HSE06-D3(BJ)//r2SCAN+rVV10 gives the reaction Si-H* + SiCl4 → Si-SiCl3* + HCl (ligand exchange on a hydrogen-ended surface) on Si(100)-(2×1), with one H on each dimer atom (1.18 nm² cell) (remark: not checked against measurements) an adsorption energy before reaction (negative if bound) of -0.45 eV, a reaction energy after desorption of the gaseous product, relative to the separated reactants of 0.18 eV, a reaction energy from separated reactants to adsorbed products, before desorption of -0.04 eV and a product desorption energy of 0.21 eV.